{"formula": "In2BiSb", "sg": "P-4m2", "xc": "RPA@r2SCAN", "ΔE_mix vs. F-43m InSb and F-43m InBi [meV per atom]": 9.242}